Calculated properties

1. Ti-segregated Ir(111)/wz-AlN(000-1) coincidence interface, N-terminated, energetically preferred site, 0.77 nm² of interface per solute atom, 4:3 surface cells matched at 30°, mismatch strain of 1% and 1% taken up by AlN: r2SCAN (remark: an idealized interface, with no sites tried inside the AlN) minimum Ti-Ir distance from the solute 2.58 Å, minimum Ti-Al distance from the solute 2.67 Å, minimum Ti-N distance from the solute 2.70 Å, atoms-in-molecules (AIM) charge of the Ti solute atom 1.63 e, V_Voronoi of the Ti solute 13.9 Å^3